Computed values

r2SCAN+rVV10 run on clean (110) InP, reaction PH2C(CH3)3(g) → PHC(CH3)3* + H* (dissociative adsorption; PHC(CH3)3 goes to the In atom and H to the P atom) at two top atoms that surface each other across a trough (bare In and bare P), simulation cell of area 1.47 nm² finished: P–In interatomic distance for the new bond in the product structure = 2.55 Å, H–P interatomic distance for the new bond in the product structure = 1.42 Å